a-InGaZnO4, In atom (bonded to 5 O; to 6 O without the defect; 2.15 Å from the defect) at an O vacancy (charge +2; the missing O was bonded to 3 In and 1 Ga; nearest metals In at 2.2 Å, Ga at 2.4 Å, In at 2.4 Å, In at 2.6 Å and Ga at 3.4 Å) by r2SCAN (remark: such values missed their lab check, which had only other elements; a learned potential made the glass) => C_Q (e²qQ/h) of ¹¹⁵In 231 MHz, asymmetry parameter η of the electric field gradient tensor 0.74